Ni on Ga's site in zinc-blende GaP (F-43m) (net spin 3 μB at charge 0 and 2 μB at charge -1) was studied in HISS, where its mass-weighted displacement ΔQ between charge states 0 and -1 equals 1.86 amu^½ Å and its maximum displacement of any atom between the q = 0 and q = -1 geometries equals 0.14 angstrom.
An O atom (neighbours Ga at 1.81 Å (which has 4 O), Ga at 1.86 Å (5 O), Ga at 2.15 Å (5 O)) in amorphous Ga2O3 (defect-free, melt-quenched sample 6, broadened by 1 eV, energy scale aligned to the experimental peak of ZnO) was studied in LAK with a full core hole on r²SCAN geometries (remark: such values missed their lab check; a learned potential made the glass), where its photon energy at which the O K-edge absorption cross section first reaches 0.25 Mb equals 532.35 eV, its center of mass of the O K-edge XAS spectrum between 528 and 548 eV equals 538.87 eV, its photon energy of the 1st of 4 absorption maxima at the oxygen K edge equals 534.0 eV, its energy of the 2nd of 4 maxima in the oxygen K-edge X-ray absorption spectrum equals 538.2 eV, its O K-edge absorption peak energy (3rd of 4 peaks) equals 539.9 eV and its oxygen K-edge absorption peak energy (4th of 4 peaks) equals 546.3 eV.
Within RPBE//rev-vdW-DF2, CHCHCCCHCHCCH* dissociation into CHCCHCHCC* and C2H2* on Rh(100) (remark: not checked against measurements) is found to have a reaction energy for separately adsorbed reactants and products of -0.35 eV.
Within optB86b-vdW on r²SCAN geometries, iron diffusion via vacancies in tantalum diboride (P6/mmm) (substitutional on the Ta site, paired with V_Ta) (remark: not checked against measurements) is found to have an Eb(solute–vacancy), with Eb > 0 for attraction of -0.09 eV.
Fluorine incorporated on the oxygen sublattice next to nitrogen incorporated on the oxygen sublattice in rhombohedral perovskite lanthanum aluminium oxide (charge 0, atom: Al with 4 O at 1.83 to 1.90 Å, 1 N at 1.88 Å and 1 F at 2.08 Å, 1.9 Å from the defect) was studied in HSE06 ΔSCF on r²SCAN geometries (remark: such values missed their lab check, which had only other elements), where its Al 2p core-level shift (CLS) referenced to the ideal bulk crystal equals -0.24 eV.
An S atom (bonded to 2 C) of intact adsorbed thiophene on unpassivated germanium (100) in the p(2×2) tilted-dimer structure (adsorption density 0.78 nm⁻²) was studied in PBEsol ΔSCF on r²SCAN+rVV10 geometries (remark: not checked against measurements; less sure, as electrons probably drifted into a level that the hole pulls down), where its core-level S 2p3/2 binding-energy shift (relative to S bonded to 2 C in gaseous thiophene) equals -2.34 eV.
sphalerite-type AlN with Be and Hf occupying 25% and 25% of the cation sublattice, respectively (fully relaxed, single Al24Be12Hf12N48 SQS) was studied in r²SCAN+rVV10, where its effective coordination number (ECN) of Al equals 4.0, its mean bond length of aluminum atoms equals 1.897 angstrom, its effective coordination number (ECN) of Hf equals 4.0, its mean bond length of hafnium atoms equals 2.032 angstrom, its effective coordination number (ECN) of Be equals 3.7 and its mean bond length of beryllium atoms equals 1.820 angstrom.
neutral Si–N bond hydrolysis in Si(OH)3–N(CH3)SiH3 (SiCN cluster model) in water (neat H₂O, associative path, 3 added explicit H₂O) was studied in ωB97M-V/SMD//B3LYP-D4 (remark: this method missed its lab check; ωB97M-V's Si-N barriers are far below those from measured etch rates), where its Gibbs free energy of activation ΔG‡ at 25 °C for the greatest climb from the reactants or any previously reached minimum equals 80.6 kJ mol⁻¹ and its common logarithm of the transition-state theory (TST) rate per bond per second in pure water at 25 °C equals -1.3.
The band of the O-H stretch of hydrogen-bonded OH bonded to two Hf (one mode per cell) at the reacting site before the step O-H* + Ru(EtCp)(dmpd) → O-Ru(EtCp)* + Hdmpd (dmpd = 2,4-dimethylpentadienyl) on hydroxylated m-HfO2(-111) (2.3 terminal OH and 2.3 μ-OH per nm²) (cell covering 1.3 square nanometres) was studied in r²SCAN+rVV10, where its avg. bond length (stretching bonds) equals 0.997 angstrom, its bond-projected interatomic force constant in Cartesian coordinates equals 34.0 eV/Å² and its hydrogen-bonded H···O separation equals 1.73 angstrom.
Tungsten incorporated on the tin sublattice in tetragonal rutile tin(IV) oxide (charge +1, spin 1/2, about D2h symmetry, nucleus: O with 3 Sn at 2.06 Å, 3.61 Å from the atom with the most spin, mean of 4 alike) was studied in HSE06 (remark: sensitive to the k-mesh), where its ¹⁷O isotropic hyperfine coupling constant equals -1.09 MHz, its anisotropic ¹⁷O hyperfine coupling constant b (A∥ = a + 2b) equals 0.23 MHz, its eQV_zz/h at the ¹⁷O nucleus equals 6.72 MHz, its electric field gradient asymmetry parameter equals 0.07 and its atomic spin population (Voronoi partitioning) equals 0.001 electrons.
An Al atom (bonded to 4 O at 1.77 to 1.88 Å; 2.6 Å from the defect's centre; 2.5 Å into the amorphous Al2O3 from the electrode's outer plane) at H on O's site (1.0 Å outside the electrode's outer plane) in a stack of Mo(110)/a-Al2O3/Mo(110) MIM structure with 6.2 added oxygen atoms per nm² was studied in PBEsol ΔSCF on r²SCAN geometries (remark: atoms' shifts narrowly missed their lab check; one small model of the interface; the stack has a lower, rebuilt form; the shift's zero is unsure by a few tenths of an eV; the frozen core made Al's shifts 12% off in test molecules), where its Al 2p CLS vs. the mean BE 3–5.5 Å from the metal in defect-free a-Al2O3 equals -0.89 eV, its Al 2p ΔBE, initial-state part (ref. mean line 3–5.5 Å from the metal in defect-free a-Al2O3) equals -0.12 eV and its core-hole screening contribution to the Al 2p binding energy shift, referenced to the average over sites 3–5.5 Å from the metal in defect-free a-Al2O3 equals -0.77 eV.
Within PBEsol, the band of the Mo-O stretch of O bonded to Mo (one mode per cell) at the reacting site after the step O-H* + O-MoO2Cl* → (O)2MoO2* + HCl (earlier: MoO2Cl2 binds at O-H and loses Cl as HCl) on Si(100)-(2×1), with one OH and one H on each dimer, and every OH on the same side of the row (1.2 nm² cell) (remark: not checked against measurements; the product may have lower forms; rough, from few k-points) is found to have an infrared band strength per cell, summed over the two in-plane axes of 50 km/mol.
Within TASK, interstitial H near the interface of SiO2 on Si0.75Ge0.25(001) strained to Si (0.9 Å into the amorphous SiO2 from interface 2, bonded to 1 O at charge +1, bonded to 1 Si at charge -1) (remark: one site in one model; its rebonding leaves an atom further out short of a bond; the same calculation in HSE06 missed its lab check) is found to have a +1/0 trap level above the Si0.75Ge0.25 valence band edge of 0.07 eV.
Within r²SCAN, Ge at an Ru site in a-Ru70Ta30 (averaged over the different sites) (remark: this method missed its lab check; a learned potential made the glass; sites were chosen for an easy hop of the host's atom) is found to have an activation energy of the vacancy hop relative to that of Ru itself (difference in barriers minus vacancy binding) of -0.55 eV.
Within ωB97X-D3(BJ), the gas-phase ligand exchange Pt(MeCp)(CH3)3 + Al(CH3)3 → Pt(CH3)4 + Al(MeCp)(CH3)2 is found to have a reaction entropy ΔSr (298 K, 1 bar) of 11.3 J/(mol K).
The band of the rock of CH2 bonded to C and Zn (one mode per cell) at the reacting site after the step ZnEt2 → ZnEt* + Et* on uncovered (0001) face of ruthenium (cell covering 1.0 square nanometres) was studied in PBEsol (remark: such values missed their lab check in r2SCAN+rVV10; the product may have lower forms), where its ν̃_harm equals 580 1/cm.
Within DD-r²SCAN, carbon incorporated on the oxygen sublattice in monoclinic zirconium(IV) oxide (O sublattice position coordinated by 3 Zr atoms, mean separation 2.09 Å, total spin magnetization 0 μB (charge state +4), 1 μB (charge state +3)) (remark: it has rearranged away from the named sites; the host also self-traps holes; such values missed their lab check) is found to have a spectral width of the emission at T = 0 K (h⁺ capture, initial q = +3) of 0.60 eV.
Within r²SCAN, an O atom (bonded to 2 Ga and 1 Zn; 3.68 Å from the defect) at interstitial H (charge -1; as a hydroxyl; nearest metals Zn at 2.5 Å, Ga at 2.5 Å, Ga at 2.5 Å, Ga at 2.6 Å and Ga at 2.8 Å) in amorphous gallium zinc oxide with an atomic Ga:Zn ratio of 5:1 (remark: such values missed their lab check; a learned potential made the glass; metals trap two of the electrons; includes a lasting rearrangement of the glass) is found to have a C_Q(¹⁷O) of 6.33 MHz and a quadrupolar asymmetry parameter ηQ of 0.15.
CH2CCH* → CH2CC* + H* on Al/Cu-terminated η2-CuAl(001) (axes b < c < a) was studied in harmonic transition-state theory on r²SCAN+rVV10//rev-vdW-DF2 (remark: the same calculation in rev-vdW-DF2 missed its lab check on barriers), where its log10 of the rate constant of the forward reaction in s⁻¹ at 200 °C equals 0.7, its log10 of the rate constant of the forward reaction in s⁻¹ at 300 °C equals 2.9, its log10 of the rate constant of the forward reaction in s⁻¹ at 400 °C equals 4.5 and its log10 of the backward rate constant in site⁻¹ s⁻¹ at 300 °C and unit coverages equals 7.4.
The reaction S-S + NH3 → S-NH2 + H-S of one molecule with one S-S bond in a-GeS2 (at one 2.06 Å bond picked as typical, with the attacked S bonded to 2 S, and the leaving S to 1 S and 1 Ge at an angle of 96° to the bond) was studied in r²SCAN on r²SCAN+rVV10 geometries (remark: not checked against measurements; a learned potential made the glass), where its energy of the unreacted molecule adjacent to the bond vs. the isolated molecule and guest-free glass equals -0.22 eV.
Within optB86b-vdW on r²SCAN geometries, lanthanum diffusion via vacancies in Ru2Al3 (I4/mmm) (substitutional on the Ru site, paired with V_Ru) (remark: not checked against measurements; activation energies built on it missed their lab check) is found to have a migration energy in the (001) plane of 3.86 eV, an upper limit on the migration energy for diffusion in all three dimensions of 7.88 eV and an E_saddle,max (solute hops) − E_min (solute–vacancy pair) of 3.86 eV.
Carbon incorporated on the oxygen sublattice next to fluorine incorporated on the oxygen sublattice in hafnium zirconate (Pc) (polar orthorhombic phase, Hf and Zr in alternate (001) planes, charge -2, spin 1/2, on the O site with 1 Hf and 2 Zr at a mean 2.11 Å and the O site with 2 Hf and 2 Zr at a mean 2.19 Å, about C1 symmetry, nucleus: Hf with 7 O at 2.05 to 2.26 Å, 3.23 Å from the atom with the most spin) was studied in PBEsol on HSE06 geometries (remark: hardly checked against measurements for such a metal; the isotropic part lacks core polarization), where its ¹⁷⁷Hf isotropic hyperfine parameter a_iso equals -4.17 MHz and its ¹⁷⁷Hf dipolar HFC A_dip (A∥ = A_iso + 2A_dip) equals 3.23 MHz.
Within r²SCAN with half a core hole, an O atom (neighbours Ga at 1.81 Å (which has 4 O), In at 2.10 Å (6 O), In at 2.11 Å (6 O); 3.83 Å from the defect) at an O vacancy (charge +2; the missing O was bonded to 1 In and 2 Ga; nearest metals Ga at 1.8 Å, Ga at 2.2 Å, In at 2.7 Å, Ga at 3.5 Å and Ga at 3.5 Å) in amorphous indium gallium oxide with an atomic In:Ga ratio of 1:2 (broadening of 1 eV, energy axis shifted so the ZnO peak matches experiment) (remark: such values missed their lab check; a learned potential made the glass; includes a lasting rearrangement of the glass) is found to have a photon energy at which the O K-edge absorption cross section first reaches 0.25 Mb of 532.01 eV, a center of mass of the O K-edge XAS spectrum between 528 and 548 eV of 538.82 eV, a photon energy of the 1st of 2 absorption maxima at the oxygen K edge of 534.4 eV and an energy of the 2nd of 2 maxima in the oxygen K-edge X-ray absorption spectrum of 539.1 eV.
the reaction NH* + O* → OH* + N* on Hf/N-terminated HfN(100) was studied in optB88-vdW//rev-vdW-DF2 (remark: the same calculation in rev-vdW-DF2 missed its lab check), where its barrier height from the separately adsorbed reactants equals 1.01 eV.
the reaction 2 WO2Cl2(g) → W(s) + WOCl4(g) + 3/2 O2(g) was studied in CCSD(T) with measured sublimation enthalpies, where its ΔH_rxn(298 K) equals 7.83 eV.
Within rev-vdW-DF2 on r²SCAN+rVV10 geometries, the reaction Hf-O + HF → Hf-F + H-O of one molecule with one Hf-O bond in a-La2Hf2O7 (minimum over the sampled bonds of this type) (remark: the same calculation in r2SCAN+rVV10 missed its lab check on reaction energies; a learned potential made the glass; the search is unsure in glasses with a metal; may be too high, as the bonds picked for it gave no value; the attacked bond doesn't fully break) is found to have an energy of reaction from the separated gas molecule and glass, negative when energetically favored of -1.29 eV.
Within r²SCAN+rVV10, (Sr, Nb):HfO2, antipolar orthorhombic Pbca, Sr/(all cations) = 6.25%, Nb/(all cations) = 12.5% (fully relaxed, single Hf26Nb4Sr2O64 SQS) (remark: not checked against measurements) is found to have a shortest edge length of the pseudo-cubic unit cell of 5.008 angstrom, a middle pseudocubic lattice parameter of 5.069 angstrom and a long-axis lattice parameter of the pseudocubic cell of 5.238 angstrom.
gaseous BCl3(OH2) (name: aquatrichloroboron) was studied in binary-encounter-Bethe (BEB) theory on G0W0 levels//ωB97X-D3(BJ) (remark: not checked against measurements), where its total electron-impact ionization cross section at 12 eV equals 0.225 Å², its total electron-impact ionization cross section at 15 eV equals 2.10 Å², its total electron-impact ionization cross section at 20 eV equals 5.47 Å², its total electron-impact ionization cross section at 30 eV equals 10.1 Å², its total electron-impact ionization cross section at 50 eV equals 13.9 Å² and its total electron-impact ionization cross section at 70 eV equals 14.6 Å².
Within r²SCAN+rVV10, a 4-atom tungsten cluster adsorbed on the α-cristobalite SiO2(101) surface bearing 2.4 trimethylsiloxy and 2.4 OH groups per nm² (without surface reaction) (remark: this method missed its lab check; may include a change of the surface itself; an atom lies within the surface; rests on an intact structure that is metastable against reacting with the surface; the flat form isn't level) is found to have an energy of the heaped or upright form relative to the flat-lying form of -0.67 eV.
The etch step *Ga + *NH2 + HF(g) + HF(g) → *Ga-F + HF(g) + NH3(g) (HF turning NH2 into NH3, with a second HF as the proton's relay) on (NH2 + H)/GaN(10-10) (1 NH2 per top Ga site, 1 H per top N site) (computational cell spanning 0.99 nm² in the surface plane) was studied in HSE06-D3(BJ)//r²SCAN+rVV10, where its computed thin-slab energy gap before the reaction step, taking surface states into account equals 3.57 eV, its E_HOMO (slab, before reaction, vs. vacuum) equals -5.73 eV, its lowest unoccupied level of the slab relative to the vacuum level before reaction equals -2.15 eV, its computed gap between the highest occupied and lowest unoccupied levels of the thin slab, surface states included, after the step and loss of any gaseous product equals 3.58 eV, its position of the slab's highest occupied electronic level after the step and loss of any gaseous product (vacuum level set to zero) equals -6.05 eV and its bottom of the slab's unoccupied states relative to vacuum at the end of the step, with any evolved gas removed equals -2.48 eV.
An O atom (bonded to 2 Si at 1.60 to 1.61 Å with an angle of 153°; 3.2 Å from the defect's centre; 2.8 Å into the amorphous Si4O5N2 from the interface) at a Si dangling bond (backed by three Si, a model of the Pb1 centre) with added F (charge 0; 0.4 Å into the Si from the interface) in a stack of Si4O5N2 on Si(001) was studied in HSE06 (remark: one small model of the interface), where its ground-state O partial charge from intrinsic atomic orbitals equals -0.91 e.
An O atom (bonded to 1 In and 2 Zn; to 1 In and 3 Zn without the defect; 1.75 Å from the defect) at interstitial H (charge +1; as a hydroxyl; nearest metals Zn at 2.3 Å, Zn at 2.5 Å, Zn at 2.5 Å, In at 2.6 Å and Zn at 2.7 Å) in amorphous indium zinc oxide with an atomic In:Zn ratio of 1:2 was studied in LAK on r²SCAN geometries (remark: such values missed their lab check; a learned potential made the glass), where its C_Q(¹⁷O) equals 4.58 MHz.